Computed values

compound	system	theory	remark	mean bond length of N bound to 4 cations (inside the film) [Å]	mean Bader charge of N bound to 4 cations (inside the film) [e]
freestanding (111)-oriented ZrO₂ thin film 5 cation layers thick, cut from the ferroelectric orthorhombic Pca2_1 phase	polar axis along c, 4 O replaced by NH on each surface per 46 Å² cell	r²SCAN+rVV10	not checked against measurements	2.12	-1.66
freestanding (100)-oriented tetragonal HfO₂ (P42/nmc) thin film with a thickness of 8 cation layers	3 O replaced with 3 NH per face per 37 Å² surface unit cell, indices based on a 3.6 × 3.6 × 5.2 Å unit cell	r²SCAN+rVV10	not checked against measurements; it may have no barrier to the lower form; only metastable	2.16	-1.69
freestanding (111)-oriented Hf₀.₅Zr₀.₅O₂ thin film 5 cation layers thick, cut from the ferroelectric orthorhombic Pca2_1 phase	polar axis c, Hf and Zr in alternate planes, with 1 × (O replaced by N on the positive face and O replaced by F on the negative face) per 45 Å² cell	r²SCAN+rVV10	not checked against measurements	2.13	-1.64